First-principles data

r2SCAN meta-GGA run on amorphous InGaZnO4, Ga atom (bonded to 4 O at 1.82 to 1.87 Å), defect-free, quenched sample 8 (remark: such values missed their lab check; a learned potential made the glass) finished: quadrupole coupling C_Q of ⁷¹Ga = 13.4 MHz, field-gradient asymmetry η = 0.26